Calculated properties

Calculations on an As dangling bond backed by one each of Al, Ga and In, with an O atom added, near the interface of Al2O3 on As-terminated In0.5Ga0.5As(001) (0.8 Å into In0.5Ga0.5As from its As-terminated (001) underside, which forms interface 2 with Al2O3) with HSE06 (remark: one site in one model; the passivant also bonds to other atoms; this method missed its lab check) yield an isotropic 75As hyperfine parameter at the most spin-polarized atom in charge state 0 of 450.4 MHz.